DFT results

cesium thiocyanate (CsSCN) [Pnma] / r2SCAN+D4 / formation energy per atom: -0.56 eV atom⁻¹ [lab value: formation enthalpy -50 kcal/mol (298 K, thiocyanate)]
gallium(III) bromide (GaBr$_3$) [P2$_1$/c] / HSEsol / formation energy per atom: -0.92 eV atom⁻¹ [lab value: GaBr3 (phase not stated): formation enthalpy -92.4 kcal/mol (298 K)]
alpha-anhydrous borax / BEEF-vdW, with its ensemble's spread / formation energy per atom: -2.35 eV atom⁻¹ [lab value: formation enthalpy -3291 kJ/mol (triclinic, 298 K)]
γ-cuprous bromide / PBE0 / formation energy per atom: -0.52 eV atom⁻¹ [lab value: formation enthalpy -25 kcal/mol (298 K)]
schreibersite (triiron phosphide) / r2SCAN+D3 / formation energy per atom: -0.30 eV atom⁻¹ [lab value: formation enthalpy -39 kcal/mol (298 K)]
almandine garnet Fe$_3$Al$_2$Si$_3$O$_{12}$ / vdW-DF2 / formation energy per atom: -2.49 eV atom⁻¹ [lab value: formation enthalpy -5249.8 kJ/mol (almandine, 298 K, calorimetry)]
filled skutterudite LaFe$_4$Sb$_{12}$ / r2SCANh / formation energy per atom: -0.08 eV atom⁻¹
cristobalite-type boron phosphate / rev-vdW-DF2 / formation energy per atom: -2.38 eV atom⁻¹
K3B6O10Br [R3m] / HSE06 / formation energy per atom: -2.46 eV atom⁻¹
sodium beta-alumina (NaAl$_{11}$O$_{17}$) [P6$_3$/mmc] / vdW-DF-cx / formation energy per atom: -3.08 eV atom⁻¹
Nb$_3$Se$_5$Cl$_7$ [P2$_1$/m] / revPBE (remark: it relaxed far from the starting structure) / formation energy per atom: -0.99 eV atom⁻¹
half-Heusler DyNiSb / revPBE / formation energy per atom: -0.88 eV atom⁻¹